Computed values

Task: estimate the LAK result for D022 Ni<sub>3</sub>Ta.
Answer: density of states N(E) averaged over approximately E<sub>F</sub> ± 0.2 eV 0.360 states/eV per atom and ⟨v<sub>F</sub>⟩ 4.569 10⁵ m/s